Calculated properties

At the PBEsol on rescaled r²SCAN geometries level, iodine at an interstitial site in NiSi (Pnma, no. 62) (lowest-energy site, I referenced to HI with H2 as by-product) (remark: not checked against measurements; the lowest interstitial has a host atom off its site, which may take a high barrier to reach; the small cell strains the interstitial, raising its energy) shows a solution energy (without zero-point energy) of 6.32 eV and a solution energy (with zero-point energy from r2SCAN) of 6.34 eV. At the PBEsol on rescaled r²SCAN geometries level, F trapped at a vacancy of Ni in NiSi2 (Fm-3m) (F next to 2 Si, one Si atom moved from its own site to a site of Ni, including the vacancy's formation, F taken from F2 gas, removed Ni referred to the pure element) (remark: not checked against measurements) shows a solution energy (without zero-point energy) of 1.47 eV and a solution energy (with zero-point energy from r2SCAN) of 1.50 eV. According to PBEsol on r²SCAN geometries, Cr on Pt's site in PtAl2 (Fm-3m) (remark: not checked against measurements) has a solution energy (against bulk Cr and bulk Pt) of 4.33 eV. At the r²SCAN on r²SCAN+rVV10 geometries level, one triplet O2 molecule in Al3O3N with an amorphous structure (at the minimum-energy site of one simulation cell, centre 2.15 Å from the closest atom of the guest-free glass, closest contact O···Al = 1.95 Å) (remark: not checked against measurements; a learned potential made the glass; bonds of the glass change; the search can miss sites where the gas takes an electron or reacts; the gas is partly an ion, which semilocal DFT favours; some of the gas's spin passes to the glass) shows a solution energy (from the free gas, negative if bound) of 1.31 eV. According to r2SCAN meta-GGA, iodine at an interstitial site in TaN (P-6m2, no. 187) (lowest-energy site, kick-out configuration with I on the N site, I coordinated by 4 N and 6 Ta, host N displaced from lattice sites, I referenced to I2 gas) (remark: not checked against measurements; the small cell strains the interstitial, raising its energy) has a solution energy (without zero-point energy) of 16.08 eV and a solution energy (with zero-point energy) of 16.13 eV. According to PBEsol on r²SCAN geometries, an extra Ru atom in amorphous La2Hf2O7 (charge +3, Fermi level at mid-gap, mean over cells' lowest sites) (remark: not checked against measurements; a learned potential made the glass; the glass settled further in some cells) has a solution energy (against bulk Ru) of 3.87 eV and a solution energy (against a free Ru atom) of -3.90 eV. At the RPBE on r²SCAN geometries level, osmium at an interstitial site in HfC (Fm-3m, no. 225) (remark: not checked against measurements) shows a solution energy (against bulk Os) of 9.09 eV. According to r²SCAN+rVV10 on rescaled r²SCAN geometries, interstitial Ar in IrO2 (P42/mnm) (most stable site, Ar next to 6 O and 6 Ir, Ar taken from Ar gas) (remark: not checked against measurements) has a solution energy (without zero-point energy) of 8.92 eV and a solution energy (with zero-point energy from r2SCAN) of 8.98 eV.